Computed values

Mg(difluoropyrazine)[Pt(CN)4] at +0.9% strain by PBE-D4 -> binding of SO2 65.4 kJ/mol, binding of CO2 36.9 kJ/mol, density 1.77 g/cm³, largest sphere that passes 4.3 Å